K3B2Ta2NbO12 [Amm2], neutral O vacancy defect (site 4 of 7), 40-atom cell; PBEsol (remark: doubtful); largest single-site spin moment (m_max): 0.496 Bohr magnetons
Zr3O [P6_322]; SCAN; DOS near E_F (about ±0.4 eV): 0.645 states/eV per atom